| Formula | Symmetry | Theory | Average LO phonon energy [meV] |
|---|---|---|---|
| Bi2Pd(SeO3)4 | #14 | DFT (r2SCAN) | 37 |
| MgAl2Se4 | I-42m | r²SCAN+rVV10 and r²SCAN | 43 |
| PdSiSe3 | #12 | r²SCAN+rVV10 and r²SCAN | 42 |
| Zr2N2Se | P63/mmc | DFT (r2SCAN) | 61 |
| double perovskite Ba2MgTeO6 | - | DFT (r2SCAN) | 60 |
| BaBr2F8 | #82 | DFT (r2SCAN) | 34 |
| BiAsO3 | #14 | r²SCAN+rVV10 and r²SCAN | 44 |
| antiperovskite Sr3BiN | - | r²SCAN+rVV10 and r²SCAN | 31 |
| Sr2ScAlS5 | Cmc21 | DFT (r2SCAN) | 34 |
| CaIn2P2 | R-3m | r²SCAN+rVV10 and r²SCAN | 40 |
| CaAl2Te4 | P4/nbm | r²SCAN+rVV10 and r²SCAN | 25 |
| W3MoTe4Se4 | #156 | r²SCAN+rVV10 and r²SCAN | 29 |
| InCl | #63 | r²SCAN+rVV10 and r²SCAN | 21 |
| ZnAlAsSe | #160 | DFT (r2SCAN) | 36 |
| tetragonal SiS2 | - | DFT (r2SCAN) | 55 |
| ZnBe3Te4 | #215 | DFT (r2SCAN) | 44 |
| Ca3In2P4 | #58 | DFT (r2SCAN) | 31 |
| MgInGaTe4 | I-4 | r²SCAN+rVV10 and r²SCAN | 24 |
| Pb2ZrTiO6 | #99 | DFT (r2SCAN) | 54 |
| BaIn2As2 | #10 | r²SCAN+rVV10 and r²SCAN | 20 |
| PbSe | #63 | r²SCAN+rVV10 and r²SCAN | 16 |
| Sr2CoTaO6 | #225 | r²SCAN+U | 70 |
| CaZrN2 | #166 | DFT (r2SCAN) | 71 |
| TaPtGa | F-43m | DFT (r2SCAN) | 27 |
| AgCoS2 | #166 | DFT (r2SCAN) | 19 |
| BiMgO3 | #148 | DFT (r2SCAN) | 54 |
| BiAsTeSe2 | #160 | r²SCAN+rVV10 and r²SCAN | 19 |
| CdBeO2 | #33 | DFT (r2SCAN) | 71 |
| TlHoTe2 | #166 | r²SCAN+rVV10 and r²SCAN | 16 |
| CuBe2GaS4 | #121 | DFT (r2SCAN) | 58 |
| Ca3AlAs3 | Pnma | DFT (r2SCAN) | 29 |
| rhombohedral BS | - | r²SCAN+rVV10 and r²SCAN | 84 |